diamond cubic silicon, Ni-S pair (Ni_i–S_Si), charge +1, spin 1/2, about C1 symmetry, nucleus: Ni with 1 S at 2.22 Å and 5 Si at 2.28 to 2.57 Å, part of the defect and with the most spin | hybrid DFT (HSE06) (remark: not checked against measurements) | ⁶¹Ni quadrupole coupling constant: -13.7 MHz | η_Q: 0.10